Simulation summary

cubic VPd12 (space group Im-3) by r²SCAN => net magnetic moment μ 0.00 μ_B/atom
rhombohedral Y6C3Te2 (space group R-3m) by r²SCAN => ρ 5.46 g cm⁻³, formation energy with respect to competing phases 31 meV atom⁻¹, cohesive energy 5.62 eV atom⁻¹, N(E_F) 0.26 per eV per atom